HCl adsorbed on Ir(111) precovered with 6.8 Cl per nm², 1.03 nm² cell by rev-vdW-DF2 (remark: an adsorbed state may be short-lived) -> intra-adsorbate Cl–H bond length 1.31 Å
HCl adsorbed on Mo(110) precovered with 8.0 Cl per nm², 1.12 nm² cell by rev-vdW-DF2 -> intra-adsorbate Cl–H bond length 1.30 Å
HCl(ads) on Si-terminated t-MoSi2(112) (Cl precoverage = 3.2 nm⁻²), supercell area of 1.24 nm² by rev-vdW-DF2 -> intra-adsorbate Cl–H bond length 1.32 Å